Relaxed structures from a DFT study of Ga on As's site near the interface of Al2O3 on cation-terminated In0.5Ga0.5As(001)

They can include metastable forms and reference structures, such as a clean host or a free molecule. Learned potentials proposed many of the starting structures, and made any amorphous part.

A periodic cell (Al116As95Ga57H4In56O196, charge -2), relaxed in HSE06:
524
Lattice="11.849 11.7451 0 -11.849 11.7451 0 0.4268 0.5867 31.418" pbc="T T T"
In -5.333 5.651 0.032
In -5.34 17.385 0.033
Ga -2.767 3.132 0.079
O -3.977 10.582 0.126
O 7.869 10.578 0.125
In -11.34 11.84 0.1
In 0.506 11.843 0.09
Ga -2.766 14.873 0.076
Ga 2.676 15.072 0.229
Ga 2.682 3.311 0.251
In -0.432 6.615 0.278
In -0.426 18.353 0.265
In -5.705 11.794 0.465
In 6.144 11.795 0.461
Ga 2.932 9.162 0.85
Ga -2.878 9.269 0.846
Ga 8.969 9.263 0.841
Ga -8.914 9.158 0.855
As 4.401 4.745 1.527
As 4.395 16.496 1.508
As -1.579 16.45 1.64
As -1.584 4.706 1.651
As -4.191 13.545 1.654
As 7.654 13.544 1.652
As -4.306 7.46 1.759
As 1.557 7.465 1.821
As -10.147 13.415 1.839
As 1.706 13.428 1.817
As -4.306 19.199 1.756
As 1.556 19.202 1.813
As -1.289 10.766 1.877
As 10.554 10.762 1.877
As -7.406 10.62 2.016
As 4.442 10.626 2.012
In 0.061 3.223 3.131
In -5.906 15.006 3.082
In 0.059 14.963 3.116
In 5.933 15.014 3.063
Ga 3.11 6.08 3.212
Ga -2.812 12.104 3.229
Ga 9.037 12.105 3.232
Ga -2.931 17.812 3.245
Ga 3.113 17.825 3.196
Ga -2.942 6.072 3.257
In -5.83 8.961 3.295
In 6.017 8.96 3.29
In 0.095 9.107 3.317
In 0.098 20.847 3.305
Ga -8.822 12.087 3.411
Ga 3.024 12.106 3.393
As 1.701 4.626 4.645
As -4.194 10.533 4.629
As 7.651 10.532 4.629
As 1.698 16.371 4.634
As -1.525 1.837 4.712
As -4.327 4.62 4.672
As -7.495 7.587 4.73
As -1.525 7.567 4.682
As 4.358 7.597 4.732
As -7.366 13.545 4.717
As -1.516 13.582 4.71
As 4.484 13.552 4.713
As -4.292 16.364 4.676
As -1.529 19.319 4.676
As -10.152 10.525 4.779
As 1.7 10.559 4.769
Ga -2.868 9.069 6.146
In -5.794 11.992 6.132
In 6.053 11.993 6.135
In 0.113 17.869 6.121
In 0.071 0.31 6.155
Ga -2.919 3.237 6.185
Ga 3.063 3.209 6.191
In -5.848 6.131 6.165
In 0.112 6.118 6.15
In 6.009 6.119 6.151
Ga -8.802 9.078 6.234
Ga 3.031 9.095 6.221
Ga 8.979 9.072 6.153
In 0.057 12.047 6.16
Ga -2.909 14.964 6.194
Ga 3.056 14.961 6.172
As 1.664 1.746 7.62
As -1.518 4.658 7.609
As 4.419 4.702 7.618
As -4.251 7.617 7.616
As 1.688 7.612 7.619
As 7.593 7.621 7.614
As -1.511 10.542 7.619
As -7.407 10.557 7.632
As 4.446 10.558 7.632
As 10.33 10.558 7.611
As -4.247 13.471 7.649
As 1.685 13.488 7.63
As 7.609 13.461 7.642
As -1.505 16.434 7.619
As 4.41 16.421 7.645
As 1.663 19.339 7.648
Ga 2.992 6.103 9.13
Ga -2.842 6.157 9.074
In 0.06 9.037 9.092
In -5.835 9.081 9.104
In 6.011 9.079 9.128
Ga -8.792 12.046 9.079
Ga -2.873 11.999 9.1
Ga 3.051 12.006 9.098
Ga 8.98 12.004 9.129
In -5.878 14.949 9.094
In 0.075 14.948 9.099
In 6.02 14.948 9.104
Ga -2.881 17.9 9.085
Ga 3.049 17.884 9.107
In 0.061 20.836 9.093
In 0.129 3.286 9.166
As -4.22 4.69 10.548
As 1.661 10.53 10.543
As -10.188 10.566 10.54
As 10.346 13.475 10.548
As -4.25 16.435 10.548
Ga 1.695 4.707 10.558
As -1.511 7.587 10.602
As 4.431 7.594 10.552
As -4.232 10.532 10.574
As 7.617 10.528 10.578
As -7.433 13.475 10.582
As -1.501 13.466 10.578
As 4.415 13.486 10.565
As 1.661 16.439 10.565
As -1.51 19.345 10.573
As 4.428 19.331 10.573
Ga -2.833 3.229 12.018
Ga 2.982 3.273 11.962
In 0.154 6.082 12.019
Ga -2.886 9.035 12.018
Ga 3.013 9.02 11.986
Ga 8.96 9.042 12.047
In -5.8 12.047 11.997
In 6.052 12.042 12.025
Ga -2.874 14.976 12.007
Ga 3.035 14.968 12.002
Ga 3.007 20.806 11.968
In 0.091 0.296 12.058
In -5.789 6.145 12.059
In 6.013 6.146 12.068
In 0.09 11.984 12.056
In 0.088 17.898 12.073
As -7.446 10.519 13.363
As 4.397 10.517 13.362
As 1.684 1.798 13.501
As 4.435 4.637 13.509
As -1.497 4.684 13.546
As -1.532 10.486 13.497
As 10.325 10.506 13.489
As -4.227 13.547 13.49
As 1.653 13.55 13.482
As 7.627 13.554 13.486
As -1.489 16.396 13.537
As 4.422 16.408 13.481
As 1.666 19.392 13.544
As -4.194 7.579 13.582
As 1.655 7.649 13.568
As -4.202 19.317 13.577
Ga -8.781 12.006 14.777
Ga 3.074 12.012 14.768
Ga 3.07 6.127 14.919
In -5.859 9.138 14.873
In 5.984 9.134 14.88
Ga -2.858 12.036 14.887
Ga 8.991 12.042 14.896
Ga 3.056 17.868 14.932
In 0.084 3.226 15.044
In 5.978 14.943 14.991
In -5.852 14.964 15.011
In -0.037 20.758 15.041
Ga -2.837 6.045 15.08
In -0.029 8.997 15.05
In 0.083 14.965 15.077
Ga -2.825 17.814 15.07
As -10.252 10.693 16.239
As 1.59 10.714 16.231
As -4.396 10.759 16.309
As 7.449 10.761 16.306
As -7.322 13.229 16.334
As 4.516 13.232 16.334
As 4.506 7.573 16.385
As 4.503 19.318 16.374
As 1.771 4.695 16.468
As -1.475 13.346 16.486
As 10.37 13.364 16.482
As 7.62 16.283 16.548
As 1.762 16.448 16.484
As -4.181 16.289 16.553
As -1.459 7.445 16.674
As -1.449 19.199 16.67
Ga 2.899 9.059 17.41
Ga 2.898 20.791 17.418
Ga -3.089 9.105 17.497
Ga 8.761 9.112 17.493
Ga -8.769 14.66 17.626
Ga 3.08 14.663 17.635
In -5.445 6.452 17.796
In -5.43 18.198 17.79
In 0.408 0.519 17.996
In 0.424 12.263 18.009
Ga -2.961 14.572 18.013
Ga 8.866 14.573 18.002
O 1.542 7.994 18.166
O 1.544 19.73 18.181
In 0.502 6.183 18.26
In 6.097 12.143 18.268
In -5.755 12.151 18.266
In 0.482 17.937 18.285
O -4.467 8.158 18.396
O 7.396 8.157 18.399
O 1.633 2.127 18.591
O 1.633 13.883 18.598
O -3.993 13.246 18.935
O 7.852 13.24 18.933
H -2.216 3.706 19.034
O -7.505 15.08 18.956
O 4.345 15.081 18.959
O -9.006 10.01 19.102
O 2.838 10.015 19.1
O -3.078 10.153 19.127
O 8.772 10.159 19.122
H -2.181 15.43 19.052
O 3.398 6.023 19.524
O 3.398 17.766 19.527
Al 1.38 8.974 19.597
O -7.481 12.448 19.613
O 4.368 12.448 19.607
Al 1.382 20.728 19.601
O -6.099 10.252 19.684
O 5.752 10.252 19.681
O 0.74 4.635 19.755
Al 4.602 4.84 19.794
Al -4.611 9.298 19.755
Al 7.242 9.298 19.755
O 0.74 16.384 19.766
Al 4.604 16.585 19.799
O -5.759 17.578 19.79
O 6.088 17.582 19.796
O -0.307 9.356 19.859
O -0.188 11.782 19.932
O 11.666 11.776 19.927
O -0.309 21.096 19.858
Al 1.181 2.972 20.068
Al -1.633 10.641 20.124
Al 10.217 10.642 20.121
Al -7.779 10.79 20.145
Al 4.068 10.789 20.142
Al 1.181 14.721 20.077
O -0.024 6.978 20.475
O -0.038 18.716 20.478
Al -7.446 13.999 20.576
Al 4.406 13.997 20.577
Al 8.045 13.228 20.746
O -0.344 2.506 20.833
Al -3.807 13.228 20.75
O -0.345 14.255 20.837
O -5.544 13.961 20.91
O 6.307 13.959 20.906
Al 3.129 6.815 21.002
O 2.305 8.325 20.959
Al 3.128 18.561 21.003
O 2.298 20.069 20.963
O 2.626 2.942 21.092
O -2.245 12.242 21.118
O 9.607 12.242 21.111
O 2.629 14.688 21.097
Al 0.489 5.526 21.234
O -4.622 8.213 21.198
O 7.226 8.213 21.196
Al 0.484 17.272 21.248
Al -0.802 8.35 21.343
Al -0.807 20.096 21.344
Al -5.62 6.717 21.359
Al 6.23 6.714 21.353
O -2.222 9.545 21.416
O -7.065 15.775 21.383
O 4.789 15.773 21.386
O -2.226 21.291 21.411
O -3.248 14.848 21.507
O 8.605 14.846 21.502
Al -0.391 12.586 21.611
Al 11.464 12.583 21.602
O -8.626 10.632 21.804
O 3.225 10.633 21.803
Al -1.516 3.287 21.946
O -4.467 11.942 21.928
O 7.386 11.943 21.926
Al -1.52 15.034 21.949
Al -5.105 15.441 21.914
Al 6.743 15.439 21.908
O 2.151 5.665 21.993
O 4.586 6.932 21.987
O 2.15 17.414 21.998
O 4.584 18.68 21.99
O -0.854 4.916 22.225
O -7.51 12.958 22.179
O 4.343 12.954 22.176
O -0.862 16.662 22.236
Al 3.101 4.09 22.433
O -10.57 12.678 22.386
O 1.279 12.677 22.386
Al 3.101 15.835 22.439
O -4.887 17.192 22.36
O 6.97 17.188 22.354
O -1.919 7.396 22.473
Al -3.32 8.555 22.49
O 0.379 9.049 22.533
Al 2.195 9.259 22.469
O -1.923 19.145 22.473
Al -3.322 20.304 22.49
O 0.374 20.796 22.532
Al 2.191 21.005 22.472
Al -5.828 12.849 22.606
Al 6.024 12.848 22.605
Al -2.828 11.493 22.797
Al 9.025 11.497 22.794
Al -8.944 12.123 22.814
Al 2.907 12.124 22.813
O -0.942 11.441 23.011
O 10.91 11.444 23.005
O -0.807 2.349 23.275
O -0.81 14.085 23.27
O -5.286 14.446 23.361
O 6.567 14.447 23.356
Al -1.527 6.032 23.483
Al -1.544 17.783 23.49
O 1.644 3.75 23.612
O 2.922 8.107 23.63
O 1.637 15.497 23.61
O 2.915 19.855 23.633
O 4.188 4.763 23.698
O -3.266 9.964 23.66
O 8.587 9.97 23.658
O 4.185 16.512 23.697
Al 1.058 2.069 23.784
Al 3.846 6.568 23.798
O -4.215 7.689 23.833
O 7.637 7.699 23.834
Al -0.005 10.228 23.811
Al 1.06 13.814 23.784
Al 3.833 18.314 23.797
Al -0.008 21.976 23.81
Al -4.514 5.984 24.032
O -2.963 12.898 23.954
O 8.892 12.901 23.953
Al -4.553 17.746 24.047
O 1.824 10.332 24.068
O 1.82 22.078 24.069
O -2.853 5.179 24.243
O -2.873 16.938 24.251
O -0.064 6.362 24.443
O -5.638 12.211 24.378
O 6.216 12.214 24.376
O -9.023 13.029 24.361
O 2.828 13.038 24.357
O -0.071 18.11 24.441
Al -4.468 13.516 24.586
Al 7.386 13.52 24.582
Al 1.219 5.112 24.724
O 5.317 6.827 24.728
Al 1.208 16.858 24.723
O 5.291 18.562 24.747
Al -1.51 13.44 24.916
Al 10.341 13.445 24.919
Al -3.645 8.946 25.089
Al 2.431 8.978 25.089
Al 8.208 8.953 25.088
Al 2.427 20.727 25.093
O 0.271 1.464 25.237
O 2.661 5.949 25.247
O -0.792 9.564 25.235
O 0.27 13.209 25.235
Al -6.787 16.402 25.242
Al 5.067 16.442 25.243
O -5.029 16.54 25.245
O 6.831 16.551 25.243
O 2.651 17.692 25.246
O -0.794 21.315 25.234
O -5.467 9.556 25.395
O 6.386 9.563 25.396
O -2.344 7.576 25.553
O -2.343 19.327 25.552
Al -3.284 4.153 25.726
Al -0.418 7.775 25.703
Al -3.292 15.898 25.72
Al -0.422 19.523 25.702
O -1.581 3.374 25.813
O -1.587 15.117 25.802
Al -6.429 8.171 25.893
Al 5.429 8.174 25.889
Al -5.73 11.239 25.862
Al 6.121 11.246 25.862
Al -8.126 13.216 25.883
Al 3.728 13.234 25.878
O -3.98 14.269 26.04
O 7.874 14.271 26.036
O -7.206 14.785 25.968
O 4.644 14.807 25.963
O 1.275 8.318 26.209
O 3.757 8.764 26.208
O 1.27 20.065 26.211
O 3.751 20.513 26.213
O 1.064 4.316 26.309
O -2.067 12.259 26.294
O 9.782 12.263 26.297
O 1.056 16.061 26.307
O -7.233 11.826 26.543
O 4.62 11.841 26.539
O -3.226 9.713 26.678
O 8.624 9.717 26.679
Al -1.533 10.517 26.689
Al 10.317 10.52 26.69
Al 0.774 1.057 26.837
Al 0.776 12.802 26.834
O 4.55 5.372 26.897
O 4.545 17.13 26.905
Al 2.644 5.117 27.014
Al 2.639 16.863 27.008
Al -0.389 3.671 27.104
O -0.686 6.577 27.055
Al -2.449 6.669 27.057
O -5.261 7.49 27.086
O 6.594 7.483 27.079
O 0.282 11.186 27.057
O -9.423 13.239 27.123
O 2.427 13.245 27.117
Al -0.399 15.414 27.097
O -0.689 18.32 27.05
Al -2.452 18.413 27.052
O 0.281 22.931 27.06
O -4.864 12.064 27.216
O 6.988 12.067 27.218
O -3.126 5.074 27.258
O -3.127 16.816 27.254
Al -3.362 13.057 27.383
Al 8.488 13.063 27.386
Al 2.632 8.102 27.588
Al 2.629 19.848 27.592
Al -6.981 15.424 27.735
Al 4.865 15.435 27.731
O -0.263 2.07 27.879
O -0.265 13.815 27.873
O 1.945 6.464 27.978
Al -4.195 8.86 28.022
Al 7.658 8.86 28.021
O 1.943 18.209 27.975
Al 5.614 6.349 28.123
Al 5.609 18.103 28.131
O 3.122 3.822 28.204
O -0.996 9.466 28.2
O 3.116 15.57 28.198
O -0.997 21.21 28.198
Al 0.287 6.215 28.45
O 4.191 7.571 28.4
O -5.767 9.722 28.435
O 6.086 9.71 28.434
Al -6.403 12.129 28.356
Al 5.447 12.145 28.353
Al 0.284 17.957 28.443
O 4.187 19.323 28.408
O -2.965 7.488 28.462
O -6.917 13.855 28.47
O 4.932 13.866 28.466
O -3.126 14.448 28.518
O 8.704 14.452 28.52
O -5.59 16.386 28.479
O 6.254 16.397 28.483
O -2.965 19.232 28.459
Al 0.408 10.407 28.601
Al 0.406 22.15 28.603
O -0.065 4.502 28.692
O 2.003 9.535 28.674
Al -3.853 15.999 28.723
Al 7.99 16.006 28.727
O -0.077 16.247 28.684
O 1.999 21.278 28.68
Al -8.745 13.709 28.759
Al 3.103 13.716 28.753
O -2.575 12.102 28.853
O 9.278 12.109 28.858
O -8.107 11.912 29.14
O 3.745 11.918 29.135
Al -1.186 13.105 29.25
Al 10.674 13.1 29.258
Al -1.835 8.493 29.448
Al -6.629 8.581 29.423
Al 5.221 8.572 29.421
Al -1.835 20.237 29.446
O -3.377 9.54 29.486
O 8.476 9.542 29.483
O 6.197 7.12 29.75
O -0.38 7.203 29.676
O -0.032 11.746 29.725
O -0.382 18.948 29.668
O -0.028 23.486 29.731
O -5.65 7.131 29.752
Al -8.792 10.484 29.76
Al 3.063 10.487 29.753
Al -3.753 11.188 29.784
Al 8.097 11.189 29.781
O -5.313 12.044 29.836
O 6.536 12.044 29.832
O 1.735 2.125 29.911
O 1.734 13.875 29.906
Al 0.66 3.533 30.028
Al 0.654 15.28 30.018
O -3.537 4.774 30.443
O -3.536 16.512 30.441
O -0.945 14.417 30.549
O -0.945 2.673 30.552
O -7.642 9.389 30.578
O 4.207 9.387 30.573
H -7.709 14.985 30.688
H 4.138 15.004 30.67
O 1.512 4.639 31.072
O 1.504 16.396 31.054
O -1.403 8.801 31.174
O -9.675 10.777 31.245
O 2.176 10.783 31.236
O -1.4 20.541 31.172
